DFT results

| Formula | Symmetry | System | Theory | Remark | Result |
|---|---|---|---|---|---|
| inward migration of atomic oxygen at the (100) surface of copper | - | the most weakly bound atom of an adsorbed layer of 5.1 O atoms/nm² (3 per cell), with the others left on the surface, from its most stable site on the surface to that up to 2.15 Å deep | rev-vdW-DF2 + harmonic transition-state theory | not checked against measurements | log10 of the rate constant in s⁻¹ (200 °C) -3.9; log10 of the rate constant in s⁻¹ (300 °C) -0.9; log10 of the rate constant in s⁻¹ (400 °C) 1.1 |
| Rh(acac)(cod) adsorbed on Rh(111) precovered with 4.5 C2H5 per nm² | - | 1.57 nm² cell, acac: acetylacetonate, cod: 1,5-cyclooctadiene | rev-vdW-DF2 | - | net Bader charge on the adsorbate 0.01 e; work function change on adsorption -0.16 eV; highest harmonic wavenumber of the adsorbate 3101 cm-1 |
| TiN(111)/monoclinic HfO$_2$(001)/TiN(111) capacitor | - | interstitial O (0.9 Å outside the electrode's outer plane; nearest its centre are O at 0.0 Å, Hf at 2.0 Å and Ti at 2.0 Å) in a stack | PBEsol on r2SCAN geometries | atoms' shifts narrowly missed their lab check; one small model of the interface | initial-state N 1s binding-energy shift caused by the defect (one atom 2.8 Å from the defect's centre) 0.01 eV; initial-state O 1s binding-energy shift caused by the defect (one atom 2.8 Å from the defect's centre) -0.01 eV; initial-state O 1s binding-energy shift caused by the defect (one atom 2.9 Å from the defect's centre) -0.12 eV; initial-state O 1s binding-energy shift caused by the defect (one atom 3.0 Å from the defect's centre, the lower in value of 2 sorts there) -0.10 eV; initial-state O 1s binding-energy shift caused by the defect (one atom 3.0 Å from the defect's centre, the higher in value of 2 sorts there) -0.04 eV; initial-state O 1s binding-energy shift caused by the defect (one atom 3.2 Å from the defect's centre) 0.06 eV |
| ordered Ga$_{0.5}$Al$_{0.5}$Sb | P$\bar{4}$m2 | Ta interstitial (Ta$_{\mathrm{i}}$), an ordered alloy | DD-RSH-CAM | a lower state may be missing; this method missed its lab check | highest stable charge 2 e; lowest stable charge 0.00 e |
| cassiterite (SnO$_2$) | - | Zn–N defect pair (ZnSn–NO), charge +3, C1 symmetry, atom: the defect's N, with 2 O as neighbours | DFT-r2SCAN | - | bond angle O-N-O 114 degrees |
| parallel bilayer of H-WTe2 on GaS sliding from AbbA BcB to AbbA CaC stacking | - | sites lettered from the bottom, anions in capitals, strained to a common lattice | rev-vdW-DF2 | not checked against measurements; sensitive to the choice of valence shells | interlayer binding energy (in AbbA CaC stacking) 19.15 meV/Å²; sliding barrier (out of AbbA CaC stacking) 23.31 meV per unit cell; sliding barrier per area (out of AbbA CaC stacking) 2.118 meV/Å²; sliding barrier (out of AbbA BcB stacking) 8.52 meV per unit cell; peak interlayer shear stress (out of AbbA CaC stacking) 468 MPa |
| a-InGaZnO (In:Ga:Zn = 1:1:2) | - | O atom (bonded to 1 In and 2 Zn; 3.07 Å from the defect) at an O vacancy (charge +2; the missing O was bonded to 2 In and 2 Zn; nearest metals Zn at 2.3 Å, In at 2.3 Å, In at 2.3 Å, Zn at 2.8 Å and Zn at 3.2 Å) | HSE06 on r2SCAN geometries | such values missed their lab check; a learned potential made the glass | quadrupole coupling C_Q of ¹⁷O 5.68 MHz |
| wurtzite GaN with Ca on 16.7% of the cation sites and Zr on 16.7% of the cation sites | - | (0001) film at +2% biaxial strain, one quasi-random Ga32Ca8Zr8N48 cell | r2SCAN+rVV10 | not checked against measurements | lattice constant a 3.423 Å; lattice constant c 5.179 Å |